First-principles data

HISS run on alpha-aluminium oxide, interstitial tungsten, total magnetic moment 1 μB for q = +5 and 0 μB for q = +4 (remark: one charge is never the lowest (negative U); the same atoms are lower as another defect; it has rearranged away from the named sites; a lower electronic state was found; an unsure charge correction; such values missed their lab check) finished: photon energy of vertical emission on electron capture at charge +5, if radiative = 4.39 eV, vertical absorption energy for exciting an electron from the defect at charge +4 to the conduction band = 8.11 eV, vertical photoluminescence energy for hole capture at charge +4 = 1.34 eV, vertical valence-band-to-defect transition energy, initial charge +5 = 5.05 eV
HISS run on m-hafnium dioxide, interstitial tungsten, total magnetic moment 0 μB for q = +4 and 1 μB for q = +3 (remark: the spin is unsure; a lower electronic state was found; an unsure charge correction; such values missed their lab check) finished: photon energy of vertical emission on electron capture at charge +4, if radiative = 2.65 eV, vertical absorption energy for exciting an electron from the defect at charge +3 to the conduction band = 4.74 eV